Computed values

Within PBEsol, random substitution of rhodium by arsenic in Rh (metallic rhodium) [Fm-3m, no. 225] (2.9 per 100 lattice sites) is found to have an RMS atomic displacement from lattice sites of 0.03 Å and a largest principal strain against the perfect crystal at equal volume, in any cell, uncertain by up to 2 points of 0.2 %.